First-principles data

1. FeNi2 [I4/mmm]: PBE N(E) within ~0.2 eV of E_F 0.800 states/eV per atom, avg. Fermi velocity v_F 3.678 10⁵ m/s, spin polarization ratio near the Fermi energy -51.46 %, maximum spin magnetic moment on a single atom 2.586 μB
2. BaMnS3 [P63/mmc], spins ferromagnetic: PBE (remark: doubtful) N(E) within ~0.2 eV of E_F 0.160 states/eV per atom, spin polarization ratio near the Fermi energy -35.07 %
3. eta-AuSn4 [Ccce], +1% biaxial strain parallel to (001), zero out-of-plane strain: revTPSS N(E) within ~0.2 eV of E_F 0.458 states/eV per atom, strain energy 2.172 meV atom⁻¹, average in-plane stress (tensile positive) 1.396 GPa
4. BaSrCoNiO5 [Pmmm], -4.5% biaxial strain in the (100) plane: PBE N(E) within ~0.2 eV of E_F 0.692 states/eV per atom, spin polarization ratio near the Fermi energy -71.13 %, maximum spin magnetic moment on a single atom 2.103 μB, strain energy 33.33 meV atom⁻¹, average in-plane stress (tensile positive) -9.028 GPa
5. MgY2NiAg [Cmmm], +4.5% equibiaxial strain in (100): PBEsol N(E) within ~0.2 eV of E_F 0.831 states/eV per atom, strain energy 28.24 meV atom⁻¹, average in-plane stress (tensile positive) 4.110 GPa
6. ordered Hf0.5Zr0.5 [P-6m2]: TPSS N(E) within ~0.2 eV of E_F 0.916 states/eV per atom, avg. Fermi velocity v_F 3.350 10⁵ m/s
7. CeCuSn [P6_3mc], in the CeAgSn lattice: PBE+D3 N(E) within ~0.2 eV of E_F 2.459 states/eV per atom, spin polarization ratio near the Fermi energy 91.23 %, maximum spin magnetic moment on a single atom 0.763 μB
8. C15 ZrV2, -2.4% equibiaxial strain in (001): LAK N(E) within ~0.2 eV of E_F 2.060 states/eV per atom
9. SnCd4STe4 [R3m]: LDA N(E) within ~0.2 eV of E_F 0.242 states/eV per atom
10. cuprostibite (Cu2Sb), -1.5% equibiaxial strain in (001): PBE N(E) within ~0.2 eV of E_F 0.320 states/eV per atom, strain energy 3.354 meV atom⁻¹, average in-plane stress (tensile positive) -2.164 GPa
11. Pt3Cu [Pmmm], at 2.5 GPa: PBEsol N(E) within ~0.2 eV of E_F 1.381 states/eV per atom
12. PdAuSn8 [C222], -2% equibiaxial strain in (001): PBEsol N(E) within ~0.2 eV of E_F 0.385 states/eV per atom